Calculated properties

* rhombohedral CuTaO3 [R-3c, rhombohedral]: derived from a search for surface states (r2SCAN) surface band gap as a percentage of the bulk gap at the semi-local level 100 %